Simulation summary

Crystal, Symmetry, Case, Method, Remark, ΔH relative to Pm-3m [meV per atom]
SrSnO3, Imma, at 2.5 GPa, DFT (PBEsol), -, -44.97
NaTaO3, #127, at 8 GPa, r²SCAN+rVV10, doubtful: it includes the strain energy of another functional's geometry, -47.69